DFT results

| Crystal | Method | Remark | Bulk-like Si 2p3/2 binding energy at about 4 Å depth (vacuum-level reference, calibrated using one measured line) [eV] | Bulk-like O 1s binding energy at about 4 Å depth (vacuum-level reference, calibrated using one measured line) [eV] |
|---|---|---|---|---|
| bare α-quartz SiO2(0001), closed by siloxane bridges | r2SCAN ΔSCF on r2SCAN+rVV10 geometries | its lab check passed, but had no case like this | 108.99 | 538.31 |